First-principles data

crystal  space group  case  method  remark  result
γ-P3N5  Imm2, orthorhombic  p-type conduction  HSE06+SOC  -  max. power factor/τ (T = 300 K) 23 ×10¹⁰ W/(m K² s); max. power factor/τ (T = 600 K) 50 ×10¹⁰ W/(m K² s); max. power factor/τ (T = 900 K) 76 ×10¹⁰ W/(m K² s)
MnPSe4  C2/m  -  r2SCAN+rVV10  -  largest phonon frequency in the Brillouin zone 378 1/cm; arithmetic mean of the phonon frequencies 179 1/cm; Debye temperature from the mean lattice vibrational frequency 343 K; largest gap in the vibrational density of states (VDOS) 0 1/cm; zero-point vibrational energy (ZPVE) 33.3 meV atom⁻¹; specific heat at constant volume at 298 K 0.347 J/g·K
ErBi2O4Cl  P4/mmm, tetragonal  conduction electrons  HSE  -  thermoelectric power at 900 K and a carrier density of 1e+18 cm⁻³ -479 uV/K; thermoelectric power at 900 K and a carrier density of 1e+19 cm⁻³ -284 uV/K; thermoelectric power at 900 K and a carrier density of 1e+20 cm⁻³ -116 uV/K
Sr3SbBO3  P63/mmc, hexagonal  T/K = 600  r²SCAN  -  κL along a 1.5 W/mK; lattice thermal conductivity along [010] 1.5 W/mK; lattice part of the thermal conductivity along c 1.4 W/mK
Sr2Cu(PO4)2  C2/m, monoclinic  T/K = 300  r²SCAN  -  phononic part of the thermal conductivity 3.1 W/mK; isotopically pure lattice thermal conductivity 3.1 W/mK; lattice thermal conductivity at a crystallite size of 100 nm 2.5 W/mK; phononic thermal diffusivity 1.5 mm²/s; CV/V 2.02 MJ/(m³ K); heat-capacity-weighted phonon–phonon linewidth in per cent of frequency 2.5
SrPdTeO6  P312  -  r²SCAN  -  vibrational Helmholtz energy A_vib at 50 K 71 meV atom⁻¹; vibrational Helmholtz energy A_vib at 100 K 69 meV atom⁻¹; vibrational Helmholtz energy A_vib at 200 K 60 meV atom⁻¹; vibrational Helmholtz energy A_vib at 298 K 45 meV atom⁻¹; vibrational Helmholtz energy A_vib at 600 K -39 meV atom⁻¹; vibrational Helmholtz energy A_vib at 1000 K -204 meV atom⁻¹
SrAg2F8  I422, tetragonal  -  r²SCAN  -  position of the strongest infrared absorption band 578 1/cm; integrated molar absorption coefficient of the strongest IR band 638 km/mol; infrared intensity sum 1836 km/mol; wavenumber of the highest-lying longitudinal polar phonon 631 1/cm
La5Y3O12  I212121, orthorhombic  T/K = 600  r²SCAN  -  median phonon MFP for thermal transport 43 nm; median speed of heat-carrying phonons 2.8 km s⁻¹; thermal-conductivity-weighted median phonon lifetime 12 ps
sulvanite-type Cu3NbSe4  -  -  r²SCAN  -  total (electronic + ionic) dielectric constant 7.2
CaMg2SbN  P4/mmm, tetragonal  -  r²SCAN  -  u_rms,∥c(N, 298 K) 0.073 Å; rms displacement of N perpendicular to c at 298 K 0.081 Å
D019 Ti3In  P63/mmc  -  r²SCAN  -  phonon energy ħω below which 50% of the resistivity ρ(77 K) arises 17 meV
CoSn(BO3)2  R-3, rhombohedral  -  r2SCAN+U  without LO-TO splitting  maximum zone-center phonon frequency (no LO-TO splitting) 1242 1/cm